DFT results

compound & case & method & remark & result \\
\hline
wurtzite Al$_{0.75}$Sc$_{0.25}$N carrying Mg on the cation sublattice at 4.17% site occupancy and O on the anion sublattice at 4.17% site occupancy & σ = 0, Al$_{34}$Sc$_{12}$Mg$_2$N$_{46}$O$_2$ SQS (one configuration), lowest path found for P reversal of 48 f.u., no constraint on the path & DFT (LDA) & not checked against measurements & energy barrier for polarization reversal 70.2 meV per formula unit \\
W-for-In substitution in the near-interface region of an a-Al$_2$O$_3$/bixbyite In$_2$O$_3$(001) stack & 0.9 Å away from interface 1, within the bixbyite In$_2$O$_3$ & HISS & one site in one model; shallow levels aren't counted & stable defect charge at E$_F$ = 0, with E$_F$ measured from the VBM of bixbyite In$_2$O$_3$ 3 e; stable charge state with the Fermi level at the conduction band minimum of bixbyite In$_2$O$_3$ 2 e \\